* H interstitial near the nitrided SiO₂/4H-SiC interface on the polar faces, 4.7 Å into the 4H-SiC from interface 2, the C face, (000-1), of 4H-SiC against nitrided SiO2, bonded to 1 C at charge +1, bonded to 4 Si at charge -1: DFT (r2SCAN) (remark: one site in one model; a metastable level in HSE06; the same calculation in HSE06 missed its lab check) E_t − E_v (+1/0), 4H-SiC 1.89 eV